DFT results

Q: What does r²SCAN+rVV10 give for NiSi(001)/Nd2O2S(0001)?
A: The shortest distance across is 1.71 Å and the interface dipole is 1.80 eV.

Q: What does r²SCAN+rVV10 give for Fm-3m Cu(111) on Fm-3m TmN(100), fit 2?
A: The shortest distance across is 2.05 Å and the interface dipole is 2.10 eV.

Task: estimate the r²SCAN+rVV10 result for P42/mnm TaO2(110) on C2/c ZnSiO3(100).
Answer: shortest distance across 1.90 Å and interface dipole 0.377 eV

Q: What does r²SCAN+rVV10 give for LaMg3(110)/BaMoO4(112)?
A: The shortest distance across is 1.94 Å and the interface dipole is 0.577 eV.

Q: What does r²SCAN+rVV10 give for Pm-3m ZrIr3(100) on Fm-3m SrO(100)?
A: The shortest distance across is 2.24 Å and the interface dipole is 3.19 eV.

Task: estimate the r²SCAN+rVV10 result for Ti3Al(0001)/AlAs(110).
Answer: shortest distance across 2.43 Å and interface dipole -0.0626 eV

Task: estimate the r²SCAN+rVV10 result for Im-3m V(100) on Cm AlGa3N4(010) [wurtzite (11-20)].
Answer: shortest distance across 1.89 Å and interface dipole -0.102 eV

Task: estimate the r²SCAN+rVV10 result for rock-salt NbN(100)/AgScO2(01-12).
Answer: shortest distance across 2.02 Å and interface dipole -0.966 eV

Q: What does r²SCAN+rVV10 give for P4/nmm ZrSiS(001) on I41/amd Mo2N(101)?
A: The shortest distance across is 2.32 Å and the contact potential is 1.16 eV.

Task: estimate the r²SCAN+rVV10 result for P42/mnm RuO2(100) on P-4m2 Si3Ge(112) [diamond structure (110)].
Answer: shortest distance across 1.66 Å and interface dipole 0.755 eV

Q: What does r²SCAN+rVV10 give for Cu(100)/ZnSnAs2(100)?
A: The shortest distance across is 2.40 Å and the interface dipole is 0.404 eV.

Q: What does r²SCAN+rVV10 give for Ag2F(01-11)/ZnIn2Te4(001), lattice match 2?
A: The shortest distance across is 2.11 Å and the interface dipole is 0.0954 eV.

Task: estimate the r²SCAN+rVV10 result for TiN(100)/CdTe(100).
Answer: shortest distance across 2.45 Å and interface dipole -1.03 eV

Task: estimate the r²SCAN+rVV10 result for PdCoO2(01-12)/tetragonal BaTiO3(110).
Answer: shortest distance across 1.88 Å and interface dipole 1.28 eV

Q: What does r²SCAN+rVV10 give for Ni3S2(01-12)/ZrMo2O8(001)?
A: The shortest distance across is 1.81 Å and the interface dipole is -0.705 eV.

Task: estimate the r²SCAN+rVV10 result for rock-salt NbN(100)/CuFeO2(01-12).
Answer: shortest distance across 2.08 Å and interface dipole -1.55 eV

Task: estimate the r²SCAN+rVV10 result for Nb(110)/BaSi2O5(100).
Answer: shortest distance across 2.19 Å and interface dipole 3.90 eV

Q: What does r²SCAN+rVV10 give for Au(111)/Ag2BaS2(0001)?
A: The shortest distance across is 2.70 Å and the interface dipole is 0.519 eV.

Q: What does r²SCAN+rVV10 give for Ti(0001)/InAs(110), lattice match 2?
A: The shortest distance across is 2.46 Å and the interface dipole is 0.657 eV.

Task: estimate the r²SCAN+rVV10 result for Pd4Se(110)/BaMg2As2(10-11).
Answer: shortest distance across 2.43 Å and interface dipole 1.35 eV

Task: estimate the r²SCAN+rVV10 result for NbSb2(001)/MgSiAs2(110).
Answer: shortest distance across 2.49 Å and interface dipole -0.459 eV

Q: What does r²SCAN+rVV10 give for ZnSe(110)/IrF3(10-14)?
A: The shortest distance across is 1.91 Å and the interface dipole is -2.73 eV.

Q: What does r²SCAN+rVV10 give for TaMoN(001)/Mg2NF(001)?
A: The shortest distance across is 2.07 Å and the interface dipole is 1.44 eV.

Task: estimate the r²SCAN+rVV10 result for CoSi2(110)/LiB3O5(100).
Answer: shortest distance across 1.81 Å and interface dipole 2.29 eV

Q: What does r²SCAN+rVV10 give for TaAs2(20-1)/Ba2HfS4(001)?
A: The shortest distance across is 2.92 Å and the interface dipole is 1.66 eV.

Task: estimate the r²SCAN+rVV10 result for Al(100)/CsICl2(12-32).
Answer: shortest distance across 2.19 Å and interface dipole 0.349 eV

Task: estimate the r²SCAN+rVV10 result for Zr2InN(0001)/BaS3(001).
Answer: shortest distance across 2.51 Å and interface dipole 0.254 eV

Task: estimate the r²SCAN+rVV10 result for SrMg(110)/hexagonal MoS2(0001).
Answer: shortest distance across 2.72 Å and interface dipole -1.85 eV

Q: What does r²SCAN+rVV10 give for YMg(100)/tetragonal GeO2(100)?
A: The shortest distance across is 2.13 Å and the interface dipole is -2.39 eV.

Task: estimate the r²SCAN+rVV10 result for Hf5Al3N(10-10)/ThNiSn(110).
Answer: shortest distance across 2.37 Å and interface dipole 1.30 eV

Q: What does r²SCAN+rVV10 give for WB(001)/InSb(110)?
A: The shortest distance across is 2.52 Å and the interface dipole is 0.0470 eV.

Task: estimate the r²SCAN+rVV10 result for Fe(100)/CuCrO2(1-102).
Answer: shortest distance across 1.92 Å and interface dipole 0.0732 eV